According to ωB97M-V//r2SCAN+rVV10, the etch step HCl(g) → Cl (on 2 Zn) + H (on 1 O) (HCl splitting its H-Cl bond, starting over Ga and O) on bare amorphous InGaZnO4 (1.16 nm² cell) (remark: not checked against measurements; one patch of a glass that a learned potential made) has an adsorption energy before reaction (negative if bound) of -0.43 eV and a reaction energy (from the separated reactants to the product) of -2.66 eV.
According to r2SCAN+rVV10, the reaction Mo(C6H6)2 → C12H11Mo* + H* (by C-H scission) at a full inhibitor layer of bis(dimethylamino)dimethylsilane (bound by SiMe2(NMe2)2 → SiC4H12N* + C2H6N*; 1.3 per nm²), less one molecule per cell, on bare W(110) (1.48 nm² cell) (remark: not checked against measurements; a structure isn't fully relaxed) has a transition-state energy (relative to the separated reactants) of -3.81 eV, a shift of the transition-state energy by the inhibitor (inhibited less uninhibited surface, each at its best site) of 0.04 eV and a reaction energy (from the separated reactants to the adsorbed products) of -4.50 eV.
According to DFT-HSE06, wurtzite GaN with compensating vacancies on 2.08% of the cation sites and compensating vacancies on 2.08% of the N sites (stress-free, Ga47N47 cell, single domain) (remark: not checked against measurements) has a piezoelectric constant e33 of 0.76 C/m², a piezoelectric constant e31 of -0.47 C/m², a piezoelectric constant e15 of -0.29 C/m² and a piezoelectric constant e31,f of a clamped film of -0.66 C/m².
At the PBE0-D3(BJ)//ωB97X-D3(BJ) level, the gas-phase DEA reaction OsH4 + e⁻ → OsH3 + H⁻ (remark: not checked against measurements) shows a thermochemical threshold energy at 0 K of 2.30 eV.
According to transition-state theory on rev-vdW-DF2//r2SCAN+rVV10, the etch step *AuF2 + *F → AuF3(g) (the Au is an adatom, and takes F from the terrace) on Au(111) with 0.9 F per nm² on its terrace (1.16 nm² cell) (remark: not checked against measurements; the products lie above the transition state) has a log10 of the rate constant of crossing the barrier in s⁻¹ (25 °C) of -0.7, a log10 of the rate constant of crossing the barrier in s⁻¹ (250 °C) of 4.9 and a log10 of the rate constant of crossing the barrier in s⁻¹ (600 °C) of 7.8.
At the HSE06 ΔSCF on r2SCAN+rVV10 geometries level, an F atom (bonded to Si of the surface; one of 3 alike) of reacted ClF3 (split into Cl (on Si) and 3 × F (on Si)) on (2×1)-reconstructed Si(100) surface with each dimer atom capped by one Cl (adsorbed at a surface density of 0.85 × 10¹⁴ per cm²) (remark: not checked against measurements; other products may be lower) shows a core-level F 1s binding-energy shift (relative to F bonded to Cl in gaseous ClF3, the mean over its unlike such atoms) of -1.40 eV.
At the r2SCAN+rVV10 level, a free-standing (111) film of 5 cation layers cut from polar orthorhombic (Pca21) HfO2 (polar axis c, with 1 × (O replaced by 2 Cl) on each face per 45 Å² cell) (remark: not checked against measurements) shows a mean bond length of Cl bound to 2 cations (at the polarization's positive face) of 2.69 Å, a mean Bader charge of Cl bound to 2 cations (at the polarization's positive face) of -0.69 e, a mean bond length of Cl bound to 3 cations (at the polarization's positive face) of 2.73 Å, a mean Bader charge of Cl bound to 3 cations (at the polarization's positive face) of -0.70 e, a mean bond length of O bound to 2 cations (at the polarization's positive face) of 1.98 Å and a mean Bader charge of O bound to 2 cations (at the polarization's positive face) of -1.25 e.
According to vdW-DF2, SiH2(NHtBu)2 adsorbed on bare NiSi(010), in the setting Pnma, whose b is the shortest axis (intact molecule, surface coverage 0.44 nm^-2) (remark: the thin slab distorts; the surface is metastable, as it has a lower form) has a shortest bond from adsorbate Si to surface Ni of 2.32 Å.
According to rev-vdW-DF2, CH3C(O)2CHC(CH3)O adsorbed on Ru(10-11) has a net Bader charge on the adsorbate of -1.54 e, a work function change on adsorption (one adsorbate per 0.93 nm²) of -0.73 eV and a highest harmonic wavenumber of the adsorbate of 3064 cm-1.
According to rev-vdW-DF2, cyclo[C(O)CH2CHCHCHCH2CH2CH]* + O* → cyclo[C(O)CH2CHCHCHCHCH2CH]* + OH* on Cu(111) has a C-H distance in the transition state (breaking bond) of 1.34 Å, a H-O distance in the transition state (forming bond) of 1.25 Å, a magnitude of the transition state's imaginary frequency (rigid slab) of 1347 cm-1, a net Bader charge on the adsorbate in the transition state of -1.41 e and a zero-point correction to the forward barrier of -0.15 eV.
At the DD-RSH-CAM level, Al on Ti's site in Pb2ZrTiO6 [R3m] (remark: a lower state may be missing; a further charge may be stable; this method missed its lab check) shows a highest stable charge of 1 e and a lowest stable charge of -1 e.
At the transition-state theory on HSE06-D3(BJ)//r2SCAN+rVV10 level, the reaction O-H* + Hf(NMe2)4 → O-Hf(NMe2)3* + HNMe2 (Hf(NMe2)4 = tetrakis(dimethylamido)hafnium) at a full inhibitor layer of butyltrihydroxysilane (bound by Si(nBu)(OH)3 + H* → SiC4H11O2* + H2O; 2.8 per nm²) on amorphous SiO2 with 4.1 OH per nm² (1.45 nm² cell, gas at 10 Pa) (remark: not checked against measurements; an unconfirmed saddle; one patch of a glass that a learned potential made; the separated products may be too high; the slab has a lower form; with estimated vibrations) shows a log10 of the net rate per site in s⁻¹, ignoring competing reactions (150 °C) of -2.7, a log10 of the net rate per site in s⁻¹, ignoring competing reactions (250 °C) of -3.2 and a log10 of the net rate per site in s⁻¹, ignoring competing reactions (350 °C) of -3.5.
According to HSE06 ΔSCF on r2SCAN geometries, an In atom (with a share of the trapped electrons; neighbours O at 2.18, 2.25, 2.25 and 2.26 Å; nearest metal In at 3.08 Å; 1.91 Å from the defect) at an O vacancy holding one H (charge -1; as H on metal; the missing O was bonded to 3 In; nearest metals In at 1.8 Å, In at 1.9 Å, In at 2.2 Å, In at 3.5 Å and In at 3.5 Å) in amorphous In2O3 (remark: not checked against measurements; a learned potential made the glass; it may ionize in a larger cell; metals trap two of the electrons, and in HSE06 such forms are almost never as stable as charge +1; without the cell's charged background, about 0.2 eV higher per unit of positive charge) has a core-level In 3d binding-energy shift (relative to its element's mean in the defect-free film) of -0.59 eV.
At the TASK on r2SCAN geometries level, SiGe (F-43m) with Sb on 1.56% of the Si sites (3.7×10²⁰ cm⁻³) (ordered alloy, periodic array of neutral dopants, at the undoped r2SCAN lattice, no spin-orbit coupling) (remark: not checked against measurements) shows a shift of the valence band edge on doping (aligned at the host's cores) of -0.022 eV, a spectral weight kept by the valence band edge of 100 %, a share of the valence band edge on Sb of 1.2 %, a shift of the conduction band edge on doping (aligned at the host's cores) of -0.043 eV, a spectral weight kept by the conduction band edge of 99 % and a share of the conduction band edge on Sb of 2.8 %.
According to DFT-HSE06, the H interstitial in cubic aluminum antimonide (remark: spin-orbit coupling matters here, and is left out) has a transition level above valence band (+1/-1) of 0.65 eV and a transition level below conduction band (+1/-1) of 1.11 eV.
At the ωB97M-V//ωB97X-D3(BJ) level, CH3CHF2(g) dissociating to CHF2(g) and CH3(g) (parent molecule: 1,1-difluoroethane) (remark: not checked against measurements) shows a bond dissociation energy at 0 K of 4.14 eV.
According to r2SCAN+rVV10, the reaction Zr(C2H5)2* + F* + Zn(C2H5)2(g) → Zr(C2H5)3* + ZnF(C2H5)(g) at the added Zr atom (originally bonded to 6 F) on β-ZrF4(100) with one added ZrF4 unit (1.54 nm² cell) (remark: not checked against measurements) has a reaction energy of the ligand's uptake of 2.01 eV.
At the HISS + transition-state theory with r2SCAN prefactors level, missing oxygen atom in amorphous In-Ga-Zn oxide with In, Ga and Zn in the atomic ratio 2:1:2 (model 6 (161 atoms/cell)) (remark: a learned potential made the glass; not checked against measurements; the highest saddle's energy is only estimated; corrected for the glass's own relaxation) shows an activation energy of the defect's diffusivity (charge +2, 100 to 400 °C) of 1.67 eV and a log10 of the diffusivity's Arrhenius prefactor in cm²/s (charge +2, 100 to 400 °C) of -1.7.
At the ωB97M-V//ωB97X-D3(BJ) level, the gas-phase dissociative ionization e⁻ + InMe2(CH2Ph) → InMe(CH2Ph) + CH3⁺ + 2 e⁻ (remark: not checked against measurements) shows a thermochemical threshold energy at 0 K of 12.42 eV.
At the DFT-HSE06 level, Pt at the Si position in beta-silicon nitride [P63/m] (M_tot = 1 μ_B at q = -1, M_tot = 0 μ_B at q = -2) (remark: the spin is unsure; such values missed their lab check) shows a relaxation energy (charge -1, from the geometry of charge -2) of 0.92 eV, a Huang Rhys factor (charge -1, from the geometry of charge -2) of 31, an effective phonon energy (charge -1, along the -1/-2 configuration coordinate) of 24 meV, a relaxation energy (charge -2, from the geometry of charge -1) of 0.80 eV, a Huang Rhys factor (charge -2, from the geometry of charge -1) of 29 and an effective phonon energy (charge -2, along the -1/-2 configuration coordinate) of 22 meV.
According to r2SCAN-D4//ωB97X-D3(BJ), the gas-phase ion-pair formation e⁻ + BCl2(NEtMe) → BCl2⁻ + NEtMe⁺ (rearranged) + e⁻ (remark: not checked against measurements) has a thermochemical threshold energy at 0 K of 9.21 eV.
At the HSE06 on r2SCAN+rVV10 geometries level, a coherent rutile TiO2/SnO2 multilayer with periodic (100) stacking (alternating 3 and 3 cation planes, zero stress, space group P2) (remark: not checked against measurements) shows a calculated band gap of 3.68 eV.
At the r2SCAN+rVV10 level, B2H6 on Si0.5Ge0.5(100)-(2×1):H, one H on every dimer atom (intact molecule, surface coverage 0.82 nm^-2) (remark: not checked against measurements; one random arrangement of the alloy) shows an adsorption energy (negative if bound) of -0.20 eV.
At the r2SCAN with semicore states level, an O atom (bonded to 2 In and 1 Ga at 1.84 to 2.20 Å) in amorphous multicomponent oxide with In, Ga and Zn cations in a mole ratio of 1:3:6 (quenched, defect-free, sample ID 3) (remark: such values missed their lab check; a learned potential made the glass) shows a quadrupole coupling C_Q of ¹⁷O of 5.41 MHz.